| Compound | Space group | Functional | Result |
|---|---|---|---|
| MgN₂Zr | No. 166 | r²SCAN | electron effective mass in the lightest direction 0.38 m_e; heaviest principal electron mass 0.41 m_e; m*_DOS,e 1.01 m_e; CB to CB+1 separation ΔE at the CBM k-point 4.50 eV; smallest vertical gap to the next band up among states near the conduction band edge 4.20 eV; smallest principal effective mass of holes 0.75 m_e |
| MnPb₄Se₅ | No. 166 | r2SCAN+rVV10 | electron effective mass in the lightest direction 0.18 m_e; heaviest principal electron mass 0.36 m_e; m*_DOS,e 0.80 m_e; CB to CB+1 separation ΔE at the CBM k-point 0.22 eV; smallest vertical gap to the next band up among states near the conduction band edge 0.09 eV; smallest principal effective mass of holes 0.16 m_e |
| IK₅Sb₂ | No. 140 | r²SCAN | electron effective mass in the lightest direction 0.29 m_e; heaviest principal electron mass 1.11 m_e; m*_DOS,e 0.70 m_e; CB to CB+1 separation ΔE at the CBM k-point 1.24 eV; smallest vertical gap to the next band up among states near the conduction band edge 1.05 eV; smallest principal effective mass of holes 2.13 m_e |
| GeInTe₃ | No. 148 | r²SCAN | electron effective mass in the lightest direction 0.10 m_e; heaviest principal electron mass 0.26 m_e; m*_DOS,e 0.13 m_e; CB to CB+1 separation ΔE at the CBM k-point 0.55 eV; smallest vertical gap to the next band up among states near the conduction band edge 0.46 eV; smallest principal effective mass of holes 0.48 m_e |
| BiSbSe2Br2 | P3m1 | r2SCAN+rVV10 | electron effective mass in the lightest direction 0.29 m_e; heaviest principal electron mass 1.78 m_e; m*_DOS,e 0.48 m_e; CB to CB+1 separation ΔE at the CBM k-point 0.44 eV; smallest vertical gap to the next band up among states near the conduction band edge 0.29 eV; smallest principal effective mass of holes 1.19 m_e |
| Cd₂Li₃MgSb₃ | No. 44 | r²SCAN | electron effective mass in the lightest direction 0.12 m_e; heaviest principal electron mass 0.14 m_e; m*_DOS,e 0.12 m_e; CB to CB+1 separation ΔE at the CBM k-point 0.84 eV; smallest vertical gap to the next band up among states near the conduction band edge 0.68 eV; smallest principal effective mass of holes 0.30 m_e |
| AsKP₂Zn₄ | No. 166 | GGA-PBEsol | electron effective mass in the lightest direction 0.22 m_e; heaviest principal electron mass 1.26 m_e; m*_DOS,e 2.36 m_e; CB to CB+1 separation ΔE at the CBM k-point 0.96 eV; smallest vertical gap to the next band up among states near the conduction band edge 0.53 eV; smallest principal effective mass of holes 0.35 m_e |
| thallium antimony disulfide | No. 146 | r²SCAN | electron effective mass in the lightest direction 0.62 m_e; heaviest principal electron mass 0.71 m_e; m*_DOS,e 0.89 m_e; CB to CB+1 separation ΔE at the CBM k-point 0.16 eV; smallest vertical gap to the next band up among states near the conduction band edge 0.01 eV; smallest principal effective mass of holes 0.81 m_e |
| indium monobromide | No. 63 | a calculation of effective masses (r2SCAN on HSE06+D3's structure, without spin-orbit coupling) | electron effective mass in the lightest direction 0.15 m_e; heaviest principal electron mass 0.38 m_e; m*_DOS,e 0.39 m_e; CB to CB+1 separation ΔE at the CBM k-point 1.43 eV; smallest vertical gap to the next band up among states near the conduction band edge 1.25 eV; average hole effective mass 0.28 m_e |
| CaGaBr3 | R3c | r²SCAN | electron effective mass in the lightest direction 2.36 m_e; heaviest principal electron mass 2.48 m_e; m*_DOS,e 8.03 m_e; CB to CB+1 separation ΔE at the CBM k-point 0.13 eV; smallest vertical gap to the next band up among states near the conduction band edge 0.00 eV; smallest principal effective mass of holes 1.31 m_e |
| LiAl2SbSe2 | I-4m2 | r2SCAN+rVV10 | electron effective mass in the lightest direction 0.226 m_e; heaviest principal electron mass 0.347 m_e; m*_DOS,e 0.247 m_e; CB to CB+1 separation ΔE at the CBM k-point 1.45 eV; smallest principal effective mass of holes 0.368 m_e; largest principal effective mass of holes 3.203 m_e |
| rock-salt calcium monotelluride | No. 225 | a calculation of effective masses (r2SCAN on HSE06's structure, without spin-orbit coupling) | electron effective mass in the lightest direction 0.37 m_e; heaviest principal electron mass 0.37 m_e; m*_DOS,e 0.97 m_e; CB to CB+1 separation ΔE at the CBM k-point 2.10 eV; smallest vertical gap to the next band up among states near the conduction band edge 2.04 eV; average hole effective mass 0.61 m_e |
| CaHPZn | No. 156 | r²SCAN | electron effective mass in the lightest direction 0.39 m_e; heaviest principal electron mass 0.90 m_e; m*_DOS,e 1.32 m_e; CB to CB+1 separation ΔE at the CBM k-point 1.56 eV; smallest vertical gap to the next band up among states near the conduction band edge 1.24 eV; smallest principal effective mass of holes 0.42 m_e |
| scheelite-type thallous perrhenate | - | a calculation of effective masses (r2SCAN on HSE06+D3's structure, without spin-orbit coupling) | electron effective mass in the lightest direction 0.99 m_e; heaviest principal electron mass 10.57 m_e; m*_DOS,e 4.51 m_e; CB to CB+1 separation ΔE at the CBM k-point 0.53 eV; smallest vertical gap to the next band up among states near the conduction band edge 0.37 eV; magnitude of the exchange splitting of the conduction band edge 0.00 eV |
| iron tetraphosphide | No. 15 | GGA-PBE | electron effective mass in the lightest direction 0.67 m_e; heaviest principal electron mass 1.16 m_e; m*_DOS,e 1.51 m_e; CB to CB+1 separation ΔE at the CBM k-point 0.26 eV; smallest vertical gap to the next band up among states near the conduction band edge 0.02 eV; smallest principal effective mass of holes 0.23 m_e |
| AuF₂Na | No. 166 | r²SCAN | electron effective mass in the lightest direction 0.53 m_e; heaviest principal electron mass 2.06 m_e; m*_DOS,e 1.26 m_e; CB to CB+1 separation ΔE at the CBM k-point 4.12 eV; smallest vertical gap to the next band up among states near the conduction band edge 3.94 eV; smallest principal effective mass of holes 0.64 m_e |
| Ba₂OTe | No. 129 | r2SCAN+rVV10 | electron effective mass in the lightest direction 0.30 m_e; heaviest principal electron mass 1.00 m_e; m*_DOS,e 0.44 m_e; CB to CB+1 separation ΔE at the CBM k-point 0.82 eV; smallest vertical gap to the next band up among states near the conduction band edge 0.67 eV; magnitude of the exchange splitting of the conduction band edge 0.00 eV |
| KN₂Ta | No. 122 | a calculation of effective masses (r2SCAN on HSE06's structure, without spin-orbit coupling) | electron effective mass in the lightest direction 0.71 m_e; heaviest principal electron mass 1.59 m_e; m*_DOS,e 1.52 m_e; CB to CB+1 separation ΔE at the CBM k-point 0.34 eV; smallest vertical gap to the next band up among states near the conduction band edge 0.24 eV; magnitude of the exchange splitting of the conduction band edge 0.00 eV |
| AgNbO3 | R-3 | a calculation of effective masses (r2SCAN on PBE0's structure, without spin-orbit coupling) | electron effective mass in the lightest direction 0.69 m_e; heaviest principal electron mass 5.39 m_e; m*_DOS,e 3.63 m_e; CB to CB+1 separation ΔE at the CBM k-point 0.99 eV; smallest vertical gap to the next band up among states near the conduction band edge 0.81 eV; average hole effective mass 2.96 m_e |
| Pb2MoO5 | C2/m | GGA-PBEsol | electron effective mass in the lightest direction 0.68 m_e; heaviest principal electron mass 1.94 m_e; m*_DOS,e 1.29 m_e; CB to CB+1 separation ΔE at the CBM k-point 0.35 eV; smallest vertical gap to the next band up among states near the conduction band edge 0.18 eV; magnitude of the exchange splitting of the conduction band edge 0.00 eV |
| zirconium(II) chloride | No. 194 | a calculation of effective masses (r2SCAN on HSE06+D3's structure, without spin-orbit coupling) | electron effective mass in the lightest direction 0.68 m_e; heaviest principal electron mass 0.82 m_e; m*_DOS,e 2.34 m_e; CB to CB+1 separation ΔE at the CBM k-point 0.55 eV; smallest vertical gap to the next band up among states near the conduction band edge 0.33 eV; average hole effective mass 0.69 m_e |
| ClIZr | No. 160 | a calculation of effective masses (r2SCAN on HSE06+D3's structure, without spin-orbit coupling) | electron effective mass in the lightest direction 0.70 m_e; heaviest principal electron mass 0.70 m_e; m*_DOS,e 2.26 m_e; CB to CB+1 separation ΔE at the CBM k-point 1.23 eV; smallest vertical gap to the next band up among states near the conduction band edge 0.79 eV; average hole effective mass 0.75 m_e |
| Br₄ClGaSn₂ | No. 140 | r²SCAN | electron effective mass in the lightest direction 0.66 m_e; heaviest principal electron mass 1.23 m_e; m*_DOS,e 2.53 m_e; CB to CB+1 separation ΔE at the CBM k-point 0.17 eV; smallest vertical gap to the next band up among states near the conduction band edge 0.00 eV; smallest principal effective mass of holes 1.49 m_e |
| CuHfLiSe₃ | No. 36 | r²SCAN | electron effective mass in the lightest direction 0.29 m_e; heaviest principal electron mass 2.67 m_e; m*_DOS,e 1.28 m_e; CB to CB+1 separation ΔE at the CBM k-point 0.28 eV; smallest vertical gap to the next band up among states near the conduction band edge 0.00 eV; smallest principal effective mass of holes 0.63 m_e |